Simulation summary

## amorphous InGaZnO4, O atom (bonded to 1 In and 2 Ga; 2.63 Å from the defect) at an O vacancy (charge +2; the missing O was bonded to 2 Ga and 1 Zn; nearest metals Zn at 1.6 Å, Ga at 2.3 Å, Ga at 2.3 Å, Ga at 2.6 Å and Ga at 3.2 Å)
r2SCAN meta-GGA results
remark: such values missed their lab check; a learned potential made the glass
¹⁷O quadrupolar coupling constant C_Q: 4.70 MHz
electric-field-gradient (EFG) asymmetry η: 0.70